Simulation summary

We ran DFT-HSE06 on Si2O3F2 in Fdd2, #43 and found that its calculated minimum direct band gap is 7.96 eV.

When GaSeBr in P21/c, #14 is calculated with DFT-HSE06, the calculated minimum direct band gap is 3.38 eV.

When K5H(CN2)2 in P4/ncc, #130 is calculated with DFT-HSE06, the calculated minimum direct band gap is 5.15 eV.

When ZnGeO3 ilmenite is calculated with DFT-HSE06, the calculated minimum direct band gap is 4.64 eV, the calculated density is 6.25 g/cm^3 and the decomposition energy ΔE_d (compound minus competing phases) is 37 meV atom⁻¹.